First-principles data

1. bare (110)-oriented tungsten surface, ordered monolayer of the thiol C6H6S (R-SH → RS* + ½ H2, R = phenyl): optB88-vdW on rev-vdW-DF2 geometries (remark: not checked against measurements; a small difference, which magnifies errors; at one density or more, a ring has leant over, and binds through its carbons) reaction energy per additional molecule as coverage goes from 3.54 to 4.04 nm⁻² (negative if favourable) -1.5 eV, reaction energy per additional molecule as coverage goes from 4.04 to 4.72 nm⁻² (negative if favourable) -3.2 eV
2. amorphous oxide with a metal composition of In:Ga:Zn = 2:1:2, O atom (neighbours Ga at 1.85 Å (which has 4 O), Ga at 1.85 Å (4 O), In at 2.31 Å (5 O); 2.44 Å from the defect) at an O vacancy (charge 0; the missing O was bonded to 2 In and 2 Ga; nearest metals In at 1.9 Å, Ga at 2.1 Å, Ga at 2.2 Å, In at 2.4 Å and Zn at 2.9 Å), spectrum broadened by 1 eV, photon energies calibrated using the experimental ZnO peak: r2SCAN with half a core hole (remark: such values missed their lab check; a learned potential made the glass; it may ionize in a larger cell) O K-edge absorption onset at a cross section of 0.25 Mb 531.42 eV, O K-edge XAS centroid (528–548 eV) 538.75 eV, 1st peak energy in O K-XANES (of 3 peaks) 533.9 eV, energy of the 2nd of 3 peaks in the O K-edge XANES 537.2 eV, hν at O K-edge XAS peak 3 of 3 546.2 eV